First-principles data

CdLuV (I4mm, No. 107) by PBEsol (remark: not the ground state) → heat of formation 0.25 eV atom⁻¹